Calculated properties

one N atom on free-standing graphene with a divacancy rebuilt as three pentagons and three heptagons
functional: HSE06-D3(BJ) on r²SCAN+rVV10 geometries
remark: barely checked against measurements
E_ads at the preferred site (vs. isolated atom, > 0 if bound): 3.96 eV
formation energy at the deepest site with ½ N₂ as reference: 0.91 eV
ΔE vs a pristine-sheet adatom (deepest site): -3.55 eV